Simulation summary

fluorinated bixbyite In2O3(111) with 3.4 F/nm², reaction In(NH2)* + F* + NH3(g) → In(NH2)2* + HF(g) at a top In atom (originally bonded to 3 O and 3 F), 1.78 nm^2 surface supercell
functional: HSE06-D3(BJ)//r²SCAN+rVV10
remark: not checked against measurements
reaction energy of the ligand's uptake: 0.66 eV

diamond cubic Si, Ta interstitial (Ta_{i}), defect charge +2, spin moment 3 μB, concentration 1·10²⁰ cm⁻³, RTA solution at T = 300 K, neglecting scattering by free electrons and holes
functional: HSE06 (partly with r²SCAN force constants) + T-matrix and Boltzmann transport
remark: the same calculation in r2SCAN missed its lab check on dopants that give free carriers; leaves out scattering by the defect's spin or reorientation
phonon frequency (below which 50% of the heat is carried): 1.2 THz
phonon mean free path (below which 50% of the heat is carried): 830 nm

gallium interstitial near the heterointerface of an amorphous HfO2 film on amorphous In3GaZn2O8, 0.1 Å into the amorphous HfO2 from interface 2, bonded to 5 O at charge +3
functional: HSE
remark: one site in one model
net spin moment (charge state +3): 0.00 μB
length of the Ga atom's shortest bond, to O (charge state +3): 1.813 Å
intrinsic atomic orbital (IAO) charge of the Ga atom (charge state +3): 0.99 e

unpassivated 4H-SiC(11-20), etch step ClF3(g) → ClF (near the surface, with no covalent bond to it) + 2 F (each on 1 Si) (ClF3 breaking its Cl-F bond), 1.07 nm^2 surface supercell
functional: RPBE//r²SCAN+rVV10
remark: not checked against measurements; its electronic state is in doubt
reaction energy (from the separated reactants to the product): -6.31 eV

Ta [#229], Si solute substituting for Ta at the 71° mixed dislocation with Burgers vector 1/2⟨111⟩, dislocation with b = 1/2⟨111⟩ lying along ⟨111⟩ in the (110) slip plane, defect–image distance 8.5 Å along the line
functional: GGA-PBEsol
distance from Si to its nearest atom (in the bulk): 2.82 Å
Löwdin charge of Si (in the bulk): -0.32 e

fluorine interstitial near the heterointerface of an amorphous HfO2 film on amorphous InGaZn4O7, 1.9 Å inside a-HfO2 from interface 1, Hf coordination number 3 (q = +1) and 4 (q = -1)
functional: HSE
remark: one site in one model
net spin moment (charge state -1): 0.00 μB
length of the F atom's shortest bond, to Hf (charge state -1): 2.164 Å
intrinsic atomic orbital (IAO) charge of the F atom (charge state -1): -0.50 e

transition state of the gas-phase ligand exchange SiCl(CH3)3 + SiCl(CH3)3 → SiCl2(CH3)2 + Si(CH3)4, elementary reaction 1 of 2 in the spin-singlet route
functional: ωB97X-D3(BJ)
Si-C distance (bond that the reaction breaks): 1.90 Å
Si-C Mayer bond order (bond that the reaction breaks): 0.97
Si-Cl distance (bond that the reaction breaks): 2.73 Å
Si-Cl Mayer bond order (bond that the reaction breaks): 0.39
Si-Cl distance (bond that the reaction forms): 3.61 Å
Si-Cl Mayer bond order (bond that the reaction forms): 0.05

amorphous In-Ga oxide (In:Ga = 1:1), Ga atom (bonded to 5 O at 1.89 to 2.00 Å), defect-free, quenched sample 7
functional: HSE06 on r²SCAN geometries
remark: such values missed their lab check; a learned potential made the glass
quadrupole coupling C_Q of ⁷¹Ga: -22.3 MHz

amorphous indium-zinc oxide (5:1 In:Zn), O atom (bonded to 2 In and 2 Zn; 3.35 Å from the defect) at an O vacancy (charge +2; the missing O was bonded to 2 In and 2 Zn; nearest metals Zn at 2.3 Å, In at 2.4 Å, In at 2.4 Å, Zn at 2.7 Å and In at 3.8 Å)
functional: r²SCAN
remark: such values missed their lab check; a learned potential made the glass
quadrupole coupling C_Q of ¹⁷O: -2.18 MHz
field-gradient asymmetry η: 0.33

(0001)-oriented β-Si3N4 covered by NH2 and NH species at respective areal densities of 6.0 and 6.0 per nm², etch step (*N)2(*NH)Si(OCH3) + HF(g) + H2O(g) → (*N)2SiF(OCH3)···*NH2 + H2O(g) (HF adding across the Si-N back bond (to *NH), with H2O as the proton's relay), supercell cross-section 1.50 nm²
functional: transition-state theory on rev-vdW-DF2//r²SCAN+rVV10
remark: r2SCAN+rVV10 missed its lab check on barriers; the products lie above the transition state
log10 of the rate constant of crossing the barrier in s⁻¹ (from the adsorbed state, 25 °C): -8.5
log10 of the rate constant of crossing the barrier in s⁻¹ (from the adsorbed state, 250 °C): 0.6
log10 of the rate constant of crossing the barrier in s⁻¹ (from the adsorbed state, 600 °C): 5.3

dissociation step [Mn(C2H7O7P2)(H2O)4]⁺ = [Mn(C2H6O7P2)(H2O)4] + H⁺ (aqueous), ligand, in any protonation state: 1-hydroxyethane-1,1-diphosphonate
functional: r²SCAN-D4/SMD//B3LYP-D4 with 12 explicit outer waters
remark: the same calculation in ωB97M-V/SMD missed its lab check; the method's mean absolute error on like measurements is 2.6 log units; a species often fell apart among outer waters
pKa at 25 °C: -0.4

Si2Cl6 on Co/Si-terminated CoSi(100) with 1.3 iPr-amd nm⁻² preadsorbed, 1.56 nm² cell, iPr-amd: N,N'-diisopropylacetamidinate
functional: RPBE//rev-vdW-DF2
remark: the same calculation in rev-vdW-DF2 missed its lab check on clean surfaces
adsorption energy (negative if bound): 1.37 eV

monoclinic Ga2O3, pair made of a Zn substitutional on Ga and a Sn substitutional on Ga (Zn_{Ga}–Sn_{Ga}), charge +1, spin 1/2, on the Ga site with 4 O at a mean 1.84 Å and the Ga site with 6 O at a mean 2.00 Å, about Cs symmetry, nucleus: Ga with 6 O at 1.92 to 2.08 Å, 2.05 Å from the atom with the most spin, mean of 2 alike
functional: PBEsol on HSE06 geometries
quadrupole coupling eQVzz/h of ⁶⁹Ga: 10.7 MHz
net spin on the atom (in its Voronoi cell): -0.005 electrons

H2(ads) on CH2CHCH2-precovered Ir(211) with a CH2CHCH2 areal density of 1.8 × 10^14 cm⁻², cell cross-section 1.09 nm^2
functional: rev-vdW-DF2
remark: it may split as it lands
net Bader charge on the adsorbate: -0.02 e
work function change on adsorption: 0.00 eV
highest harmonic wavenumber of the adsorbate: 4231 cm-1

a single Ta adatom on Ti(0001) under 1.5% of biaxial compression
functional: transition-state theory on r²SCAN+rVV10 with PBEsol's prefactor
remark: not checked against measurements; functionals disagree on its spin; only a scale, as the barrier is under 3 kT
rate per path of hopping in the easiest direction (25 °C): 6.1e+11 s⁻¹
rate per path of hopping in the easiest direction (100 °C): 7.2e+11 s⁻¹
rate per path of hopping in the easiest direction (250 °C): 8.8e+11 s⁻¹
rate per path of hopping in the easiest direction (400 °C): 9.8e+11 s⁻¹

atomic Cl adsorbed on Ni/Si-terminated NiSi(111) precovered with 3.5 N(CH3)2 per nm², 1.16 nm² cell
functional: optB88-vdW//rev-vdW-DF2
remark: the same calculation in rev-vdW-DF2 missed its lab check on clean surfaces
adsorption energy (negative if bound): -3.50 eV
change in adsorption energy from the clean surface (positive if weaker): 0.32 eV

amorphous indium-gallium oxide (3:1 In:Ga), 14 O atoms (those within 4 Å of the defect) at interstitial H (charge -1; as H on metal; nearest metals In at 1.9 Å, In at 1.9 Å, In at 2.4 Å, In at 3.1 Å and In at 3.2 Å)
functional: r²SCAN
remark: not checked against measurements; a learned potential made the glass; usually not the lowest form at this charge; without the cell's charged background, about 0.2 eV higher per unit of positive charge
mean initial-state O 1s binding-energy shift (relative to the same atoms without the defect): -0.18 eV

dissociation of adsorbed Co(CH2CHCH2)(CO)3 into adsorbed Co(CH2CHCH)(CO)3 and adsorbed H on the Si-terminated (111) surface of CoSi2 precovered with 8.1 H per nm², cell cross-section 1.49 nm^2
functional: RPBE//rev-vdW-DF2
remark: the layer has a lower arrangement that the search missed; the barrier may be far too high, as the path may not begin at the reactant's lowest pose; any barrier to entering the layer is left out
energy of the transition state relative to the gas-phase reactant: 1.17 eV

amorphous indium-zinc oxide (2:1 In:Zn), interstitial H (charge 0; as H on metal; nearest metals Zn at 1.7 Å, Zn at 2.4 Å, In at 2.8 Å, In at 3.1 Å and Zn at 3.2 Å)
functional: HSE
remark: not checked against measurements; a learned potential made the glass; the structure isn't a minimum in HSE06
energy relative to the mean of the two neighbouring charge states (positive if this form is never stable, counting only the hydride at -1): 2.02 eV

α-cristobalite SiO2(101) surface with 4.9 single silanol groups per nm², band of the C-H stretch of CH bonded to two C and Ru (the higher in wavenumber of 2 such; one mode per cell) at the reacting site after the step Ru(chd)(CO)3 → Ru(chd)(CO)2* + CO (chd = 1,3-cyclohexadiene), supercell cross-section 1.6 nm²
functional: GGA-PBEsol
remark: the product may have lower forms
mean length of the stretching bonds: 1.094 Å

Cu substituting for Al at the coincidence interface of RuAl(110) with Ta-terminated WC-type TaN(0001), one solute atom per 1.51 nm², matched at 6:10 surface cells, rotated by 24.7°, TaN strained by 1.6% and -0.5%
functional: RPBE
remark: not checked against measurements; an idealized interface, with no sites tried inside the TaN
segregation energy from a substitutional site in bulk RuAl (negative if bound) (most stable site): -0.47 eV

cubic perovskite TiSrO3, Ce substitutional on Ti (Ce_{Ti})
functional: HSE
remark: less sure for a partly filled d or f shell; the carriers may be the host's own; a charge may not be stable; the host's gap is unsure; not checked against measurements
transition level above valence band (+2/0): 0.62 eV
transition level below conduction band (+2/0): 2.71 eV

the reaction Ru(Me-amd)(CO)* → Ru(CO)* + Me-amd* on Ru(10-15) precovered with 11.8 O per nm², 1.35 nm² cell, Me-amd: N,N'-dimethylacetamidinate
functional: rev-vdW-DF2
remark: this method missed its lab check on clean surfaces' barriers; the layer rearranges into a higher form than its reference, and a lower one may exist; the saddle has no imaginary mode on a rigid slab; the search may have missed a lower arrangement of the layer; DFT didn't follow the whole path
reverse activation barrier from the separately adsorbed products: 2.87 eV

ligand exchange between [Ge(C6H4O2)(OH)3]⁻ and C6H6O2 yielding [Ge(C6H4O2)2(OH)(H2O)]⁻ and H2O in aqueous solution, ligand, in any protonation state: catecholate
functional: r²SCAN-D4/SMD//B3LYP-D4 with no outer waters
remark: not checked against measurements, and ωB97M-V/SMD's mean absolute error on binding constants is 9.3 log units
log10 of the equilibrium constant at 25 °C: 2.0